Calculated properties

hexagonal Rb₂GeF₆ (P6₃mc)
functional: HSE06 hybrid DFT
calculated direct band gap: 8.73 eV

tetragonal NH₄I
functional: rev-vdW-DF2
calculated direct band gap: 3.59 eV

K₂ZnO₂ (Ibam)
functional: HSE06 hybrid DFT
calculated direct band gap: 3.81 eV

KCu₃Te₂ (C2/m)
functional: r2SCAN meta-GGA
calculated direct band gap: 0.88 eV

LaBi₂Te₂I₅ (P2₁/m)
functional: HSE06+D3
calculated direct band gap: 1.26 eV
D_calc: 6.37 g/cm^3
decomposition energy (negative if stable): 36 meV per atom

AuAsTe₂ (P3m1)
functional: HSE06 hybrid DFT
calculated direct band gap: 0.52 eV
D_calc: 7.86 g/cm^3

pyrite-type OsS₂ (Pa3̄)
functional: HSE06 hybrid DFT
calculated direct band gap: 1.48 eV
D_calc: 9.60 g/cm^3
experiment: density 9.47 g/cm³ (cubic)

InC₂N₃ (Pm)
functional: HSE06 hybrid DFT
calculated direct band gap: 2.82 eV

K₂HgI₂F₂ (I4/mmm)
functional: HSE06 hybrid DFT
calculated direct band gap: 3.14 eV

Cs₂BaCl₄ (I4̄2d)
functional: r²SCAN+rVV10
calculated direct band gap: 5.75 eV

LiLaO(OH)₂ (P2₁/m)
functional: HSE06 hybrid DFT
calculated direct band gap: 4.28 eV
D_calc: 3.07 g/cm^3
decomposition energy (negative if stable): 30 meV per atom

PbTe (P6₃/mmc)
functional: HSE06 hybrid DFT
calculated direct band gap: 0.46 eV
experiment: PbTe (rocksalt, Fm-3m): smallest direct gap 0.32 eV (300 K, direct)

PdO₂ (Pnnm)
functional: HSE06 hybrid DFT
calculated direct band gap: 1.88 eV

Ba2ZnN2 (I4/mmm)
functional: HSE06 hybrid DFT
calculated direct band gap: 1.28 eV
calculated band gap in the presence of spin-orbit coupling: 1.17 eV

K₂PtTe₂ (Immm)
functional: HSE06 hybrid DFT
calculated direct band gap: 2.20 eV

antifluorite Na₂O
functional: HSE06+D3
calculated direct band gap: 3.81 eV
D_calc: 2.65 g/cm^3
decomposition energy (negative if stable): -461 meV per atom
experiment: density 2.36 g/cm³